A neutral Au vacancy (site 4 of 4) in Au4CuInSn6 (R3) (24-atom cell) was studied in PBEsol+D3(BJ), where its D(E) averaged from about 0.4 eV below to about 0.4 eV above EF equals 0.409 states/eV per atom.

Within LDA, Ni on the Zn site in Nb2ZnAl3 (P63/mmc) (1 of 6 replaced) is found to have a D(E) averaged from about 0.4 eV below to about 0.4 eV above EF of 0.357 states/eV per atom.

Within PBEsol, a neutral Rb self-interstitial in Rb2Mn3Se4 (Ibam) (36-atom supercell) (remark: not the ground state) is found to have a calculated occupied-unoccupied gap of 0.057 eV.

Within PET-OMat-S (machine-learned potential), a (110) slab of Y4RuCu3 (P4/mmm) (t_film = 12.0 Å) is found to have a surface energy of 1.05 J/m².

Within LDA, Fr4TlF5 (I4) is found to have a calculated maximum gap around the Fermi energy of 4.289 eV and a calculated occupied-unoccupied gap of 4.289 eV.

The (010) surface of CaZn2Sb2 (Amm2) (12.9 Å film) was studied in r2SCAN (remark: doubtful: it includes the strain energy of another functional's geometry), where its surface energy equals 0.51 J/m².

A (001) slab of KAuS3 (C2/c) (t_film = 10.3 Å) was studied in HISS, where its electron affinity χ equals 2.39 eV.

LaSc2Ga2 (Fmmm) was studied in PBEsol, where its D(E) averaged from about 0.4 eV below to about 0.4 eV above EF equals 1.029 states/eV per atom.

A (10-10) slab of MgYRh (P-62m) (t_film = 12.5 Å) was studied in PBEsol, where its E_vac − EF equals 3.08 eV.

Cd on the In site (4-fold site) in MgZnIn4O8 (R3m) (25% Cd doping) was studied in PBEsol, where its M_tot per cell equals 1 μ_B and its highest spin moment of any atom equals 0.153 μ_B.

A neutral Ga interstitial in SrGa2B2O7 (Cmcm) (48-atom cell, from the pure elements) was studied in r2SCAN, where its energy of formation equals 4.91 eV.

Within LDA, Ge substituting for Al in Nb4AlC2P (P-6m2) (1 in 4) (remark: doubtful: it includes the strain energy of another functional's geometry) is found to have a substitution energy E_sub of -0.14 eV.

A (100) film of MnGe4Se5 (approximately 9 Å thick) was studied in r2SCAN, where its calculated band gap Eg equals 0.81 eV.

The (100) surface of FeNi5Ga2 (I4/mmm) (5.5 Å film) was studied in HSE06, where its D(E) averaged from about 0.2 eV below to about 0.2 eV above EF equals 0.238 states/eV per atom, its spin polarization P close to the Fermi level equals 4.94 % and its highest spin moment of any atom equals 3.398 μ_B.

Ga on the Al site in AlTaC2 (P3m1) (1 of 9 replaced) was studied in HSE06, where its D(E) averaged from about 0.4 eV below to about 0.4 eV above EF equals 0.054 states/eV per atom.

TiVW (P4/nmm) was studied in r2SCAN+SOC, where its calculated band gap Eg equals 0.00 eV.

Within HSE06, the (110) surface of InGa2As3 (C2221) (11.0 Å film) is found to have an electron affinity χ of 3.49 eV.

The (100) surface of CuIrS2 (C2/m) (11.7 Å film) was studied in PBEsol, where its electron affinity χ equals 3.77 eV.

Within SevenNet-0 (machine-learned potential), a (110) slab of MgYAuAg (F-43m) (t_film = 9.7 Å) is found to have a surface energy of 0.76 J/m².

Within MS2, La3PdPtGe4 (Cm) is found to have a calculated band gap Eg of 0.00 eV.

Within r2SCAN, a neutral Se vacancy defect in KScSeTe (R3m) (28-atom supercell) (remark: doubtful: the moment doesn't fit the electron count, so bands are partly filled on this k-mesh) is found to have a M_tot per cell of 1.553 μ_B and a highest spin moment of any atom of 0.140 μ_B.

Sr5Ca3Ni4 (P1) was studied in r2SCAN, where its enthalpy of formation equals -0.02 eV atom⁻¹.

FeN4 (P-1) was studied in r2SCAN+rVV10, where its D(E) averaged from about 0.4 eV below to about 0.4 eV above EF equals 0.233 states/eV per atom and its highest spin moment of any atom equals 0.002 μ_B.

Ca8SnPbO10 (P4) was studied in r2SCAN (remark: doubtful: it includes the strain energy of another functional's geometry), where its mixing energy relative to Ca4PbO5 and Ca4SnO5 in the I4 structure equals 1.644 meV per atom.

Within MEAM (force field), MnFeNi2 (Pmmm) (remark: not the ground state) is found to have a volume of 11.6 Å^3/atom.

A (11-20) slab of Ca3N2 (P-3m1) (t_film = 11.5 Å) was studied in r2SCAN+rVV10, where its surface energy equals 1.28 J/m².

Y on the Sr site (next to 10 Ca and 2 Sr) in Sr3Ca5 (Cmmm) (8.33% Y doping) was studied in TM, where its D(E) averaged from about 0.4 eV below to about 0.4 eV above EF equals 1.276 states/eV per atom.

A (100) slab of B5P2AsSb2 (C2) (t_film = 3.8 Å) was studied in r2SCAN, where its average nearest-neighbor distance ⟨dNN⟩ equals 1.903 Å, its distance between the top and bottom atomic planes of the slab equals 3.624 Å and its smallest interatomic separation equals 1.552 Å.

Within PBEsol, the (101) surface of Ti3FeIr2 (P4/mmm) (8.4 Å film) (remark: doubtful) is found to have a D(E) averaged from about 0.2 eV below to about 0.2 eV above EF of 0.739 states/eV per atom.

Within r2SCAN, the (100) surface of HfTi3P2 (I4mm) (5.4 Å film) is found to have a surface energy of 2.09 J/m².

Within PBEsol, a (001) slab of TiGeO4 (P21/c) (t_film = 4.9 Å) is found to have a surface energy of 1.09 J/m².

Within PBEsol, the (11-20) surface of Cs2K2CdP2 (R-3m) (8.6 Å film) is found to have a surface energy of 0.27 J/m².